DFT results

orthorhombic As$_2$O$_5$(100) deposited on cubic Mg$_3$NF$_3$(100) / r²SCAN+rVV10 / work of separation per unit area: 1.38 J/m2 / d$_{min}$ (film–substrate): 1.59 angstrom / interfacial dipole energy: 1.06 eV
fluorite CaF$_2$(110) deposited on tetragonal Ga$_2$AsP(100) [zincblende (110)] / r²SCAN+rVV10 / work of separation per unit area: 0.872 J/m2 / d$_{min}$ (film–substrate): 2.03 angstrom / interfacial dipole energy: -2.10 eV
trigonal Pd$_3$P$_2$S$_8$(0001) deposited on hexagonal InN(10$\bar{1}$0) / r²SCAN+rVV10 / work of separation per unit area: 0.272 J/m2 / d$_{min}$ (film–substrate): 2.65 angstrom / interfacial dipole energy: -0.303 eV
tetragonal BiOCl(001) deposited on rhombohedral Sr$_2$NI(11$\bar{2}$0) / r²SCAN+rVV10 / work of separation per unit area: 0.356 J/m2 / d$_{min}$ (film–substrate): 3.06 angstrom / interfacial dipole energy: 1.26 eV
Fm-3m Au(111) on Fm-3m Li3Sb(100), fit 4 / r²SCAN+rVV10 (remark: this method failed a lab check: work of separation) / work of separation per unit area: 1.50 J/m2
tetragonal Y$_2$BiO$_2$(001) deposited on orthorhombic Zn$_2$SnO$_4$(001) [spinel (100)] / r²SCAN+rVV10 (remark: this method failed a lab check: work of separation) / work of separation per unit area: 2.67 J/m2
rhombohedral RbErO$_2$(10$\bar{1}$4) deposited on trigonal SrMg$_2$N$_2$(10$\bar{1}$1) / r²SCAN+rVV10 / work of separation per unit area: 1.03 J/m2 / d$_{min}$ (film–substrate): 1.98 angstrom / interfacial dipole energy: -1.30 eV
hexagonal NbN(10$\bar{1}$1) deposited on orthorhombic RuGa$_2$(111) / r²SCAN+rVV10 (remark: this method failed a lab check: work of separation) / work of separation per unit area: 3.20 J/m2
tetragonal Hf$_3$Ge$_2$(110) deposited on zinc-blende AlSb(110) / r²SCAN+rVV10 (remark: this method failed a lab check: work of separation) / work of separation per unit area: 2.17 J/m2
trigonal MgBr$_2$(0001) deposited on monoclinic In$_2$Ge$_2$O$_7$(010) / r²SCAN+rVV10 / work of separation per unit area: 0.328 J/m2 / d$_{min}$ (film–substrate): 2.90 angstrom / interfacial dipole energy: -0.628 eV
hexagonal C(0001) deposited on fcc Cu(110), coincidence cell 4 / r²SCAN+rVV10 / work of separation per unit area: 0.537 J/m2 / d$_{min}$ (film–substrate): 2.45 angstrom / junction contact potential: -0.0965 eV
hexagonal WSe$_2$(0001) deposited on hexagonal MoSe$_2$(0001) / r²SCAN+rVV10 / work of separation per unit area: 0.391 J/m2 / d$_{min}$ (film–substrate): 3.75 angstrom / interfacial dipole energy: -0.0953 eV